According to HSE06 (partly with r2SCAN force constants) + T-matrix and Boltzmann transport, a substitutional O impurity (OC) in cubic diamond (carbon) (charge +1, 1 unpaired electron, no free-carrier scattering, 1e20 defects/cm³) (remark: the same calculation in r2SCAN missed its lab check on dopants that give free carriers; leaves out scattering by the defect's spin or reorientation; from a small supercell, whose images affect the defect strongly) has a lattice thermal conductivity κ_L at room temperature in the mass-only approximation for defect scattering of 2240 W/m·K and a lattice thermal conductivity at room temperature with defect scattering from force-constant changes only of 1070 W/m·K.